At the HSE06 level, PbHgSe<sub>2</sub> in P3m1, No. 156 shows a calculated band gap of 1.06 eV. According to HSE06, Ba2SrCu3As3 in R32 (R32 order with 67% unlike pairs) (remark: doubtful) has a calculated band gap of 0.42 eV.